Computed values

Compound  System  Functional  Remark  Result
SiOCH model surface of methylated a-SiO2 (2.8 Si-CH3/nm², 1.4 OH/nm²)  reaction O-H* + Ru(acac)2(CO)2 → O-Ru(acac)(CO)2* + Hacac (Ru(acac)2(CO)2 = bis(acetylacetonato)dicarbonylruthenium) at a full inhibitor layer of acetic acid (bound by AcOH + OH* → C2H3O2* + H2O; 0.7 per nm²), 1.45 nm² supercell  rev-vdW-DF2//r²SCAN+rVV10  not checked against measurements; from a constrained structure, not a true saddle; one patch of a glass that a learned potential made; the slab may have a lower form; the top may be a constrained point on the way into the layer  ΔE‡ relative to the separated reactants 1.14 eV; ΔE_TS = E_TS(with inhibitor) − E_TS(without inhibitor), best site on each surface 0.76 eV
hydroxylated m-ZrO2(-111) with 4.5 × 10¹⁴ bridging OH/cm²  reaction O-H* + MoCl5 → O-MoCl4* + HCl at a full inhibitor layer of trimethoxy(propyl)silane (bound by Si(nPr)(OMe)3 + H* → SiC5H13O2* + CH4O; 2.3 per nm²), less one molecule per cell,, 1.33 nm² supercell  optB88-vdW//r²SCAN+rVV10  not checked against measurements; other bonds change too  ΔE‡ relative to the separated reactants -2.59 eV; ΔE_TS = E_TS(with inhibitor) − E_TS(without inhibitor), best site on each surface -0.71 eV; energy change of reaction from isolated reactants to adsorbed products -2.86 eV; ΔE_rxn (separated reactants → separated products) -2.57 eV
wurtzite-type CoO(0001) surface with a bridging OH coverage of 5.7 nm⁻² (model of the native oxide of Co)  reaction O-H* + Ru(tmm)(CO)3 → O-Ru(CO)3(tmm·H)* (Ru(tmm)(CO)3 = tricarbonyl(trimethylenemethane)ruthenium) at a full inhibitor layer of 3-hexyne (bound by hexyne + H* → C6H11*; 2.8 per nm²), less one molecule per cell,, 1.40 nm² supercell  optB88-vdW//r²SCAN+rVV10  not checked against measurements; this method nearly closes the oxide's gap  ΔE‡ relative to the separated reactants 0.47 eV; activation energy E_a referenced to the adsorbed state 1.27 eV; ΔE_TS = E_TS(with inhibitor) − E_TS(without inhibitor), best site on each surface 0.30 eV; energy change of reaction from isolated reactants to adsorbed products -0.04 eV
amorphous HfO2 film surface with an areal OH density of 6.7/nm²  reaction O-H* + HfCp(OMe)3 → O-Hf(C5H5)(OMe)2* + MeOH (HfCp(OMe)3 = (cyclopentadienyl)trimethoxohafnium) at a full inhibitor layer of butanethiol (bound by BuSH + OH* → C4H9S* + H2O; 3.3 per nm²), less one molecule per cell,, 1.19 nm² supercell  rev-vdW-DF2//r²SCAN+rVV10  not checked against measurements; one patch of a glass that a learned potential made  ΔE‡ relative to the separated reactants -0.66 eV; activation energy E_a referenced to the adsorbed state 0.59 eV; ΔE_TS = E_TS(with inhibitor) − E_TS(without inhibitor), best site on each surface 0.84 eV; energy change of reaction from isolated reactants to adsorbed products -0.97 eV; ΔE_rxn (separated reactants → separated products) -0.49 eV
bare TiN(100)  reaction [C2H5S]* + Ru(EtCp)2 → EtCp* + [C2H5S]Ru(EtCp) (Ru(EtCp)2 = bis(ethylcyclopentadienyl)ruthenium) at a full inhibitor layer of diethyl disulfide (bound by Et2S2 → 2 C2H5S*; 2.8 per nm²), 1.78 nm² cell  optB88-vdW//r²SCAN+rVV10  not checked against measurements; from a constrained structure, not a true saddle  ΔE‡ relative to the separated reactants 4.45 eV
bare Co(0001) slab  reaction Ru(tmm)(CO)3 → Ru(tmm)(CO)3* (between the inhibitors; Ru(tmm)(CO)3 = tricarbonyl(trimethylenemethane)ruthenium) at a full inhibitor layer of trimethoxy(propyl)silane (bound by Si(nPr)(OMe)3 → SiC6H15O3* + ½ H2; 1.4 per nm²), 1.47 nm² supercell  optB88-vdW//r²SCAN+rVV10  not checked against measurements; the top may be a constrained point on the way into the layer  ΔE‡ relative to the separated reactants 0.06 eV; activation energy E_a referenced to the adsorbed state 0.73 eV
bare W(110) slab  reaction [C2H6N]* + Hf(MeCp)2Me2 → Me* + [C2H6N]Hf(MeCp)2Me (Hf(MeCp)2Me2 = dimethylbis(methylcyclopentadienyl)hafnium) at a full inhibitor layer of bis(dimethylamino)dimethylsilane (bound by SiMe2(NMe2)2 → SiC4H12N* + C2H6N*; 1.3 per nm²), 1.48 nm² supercell  r²SCAN+rVV10  not checked against measurements; from a constrained structure, not a true saddle  ΔE‡ relative to the separated reactants 2.18 eV; activation energy E_a referenced to the adsorbed state 2.88 eV
amorphous Al2O3 film surface with an areal OH density of 7.2/nm²  reaction O-H* + MoO2Cl2 → O-MoO2Cl* + HCl at a full inhibitor layer of trimethoxy(phenyl)silane (bound by SiPh(OMe)3 + H* → SiC8H11O2* + CH4O; 1.8 per nm²), 1.11 nm² supercell  r²SCAN+rVV10  not checked against measurements; one patch of a glass that a learned potential made; the slab has a lower form  ΔE‡ relative to the separated reactants 0.04 eV; activation energy E_a referenced to the adsorbed state 0.89 eV; energy change of reaction from isolated reactants to adsorbed products -0.01 eV; ΔE_rxn (separated reactants → separated products) -0.38 eV
4H-SiC(0001) with 1 ML of H (one atop each surface Si)  reaction Mo(PhEt)2 → Mo(PhEt)* + PhEt (Mo(PhEt)2 = bis(ethylbenzene)molybdenum), 0.98 nm² supercell  rev-vdW-DF2//r²SCAN+rVV10  r2SCAN+rVV10 missed its lab check on barriers; a lower path may exist; a structure isn't fully relaxed; on the hexagonally stacked one of this polytype's two terraces  ΔE‡ relative to the separated reactants 1.49 eV
bare Mo(110) slab  reaction C2F3O* + H2 → C2HF3O + H* at a full inhibitor layer of CF3COOH (bound by CF3COOH → C2OF3* + O* + ½ H2; 3.9 per nm²), 1.54 nm² supercell  r²SCAN+rVV10  this method missed its lab check on layers' densities and losses; a lower path may exist  ΔE‡ relative to the separated reactants 0.15 eV; largest barrier from a minimum on the path itself 0.10 eV
amorphous WO3 with an OH density of 4.1 nm⁻², as a model of native W oxide  reaction O-H* + HfCl4 → O-HfCl3* + HCl at a full inhibitor layer of trimethoxy(propyl)silane (bound by Si(nPr)(OMe)3 + H* → SiC5H13O2* + CH4O; 2.0 per nm²), 1.46 nm² supercell  rev-vdW-DF2//r²SCAN+rVV10  not checked against measurements; a higher saddle may lie on the way; an unconfirmed saddle; one patch of a glass that a learned potential made  ΔE‡ relative to the separated reactants 0.57 eV; activation energy E_a referenced to the adsorbed state 1.30 eV; ΔE_TS = E_TS(with inhibitor) − E_TS(without inhibitor), best site on each surface 1.17 eV
amorphous Si3N4 with 4.3 NH2 and 4.3 NH per nm²  reaction N-H* + Ru(EtCp)2 → N-Ru(EtCp)* + EtCpH (Ru(EtCp)2 = bis(ethylcyclopentadienyl)ruthenium) at a full inhibitor layer of octylphosphonic acid (bound by OctPO3H2 + NH2* → PC8H18O3* + NH3; 4.3 per nm²), less one molecule per cell,, 1.16 nm² cell  ωB97M-V//r²SCAN+rVV10  not checked against measurements; from a constrained structure, not a true saddle; its edge-sharing tetrahedra may be unusually reactive; one patch of a glass that a learned potential made; the reference layer relaxed to a lower form; the slab has a lower form  ΔE‡ relative to the separated reactants 6.31 eV; activation energy E_a referenced to the adsorbed state 7.04 eV; ΔE_TS = E_TS(with inhibitor) − E_TS(without inhibitor), best site on each surface 4.32 eV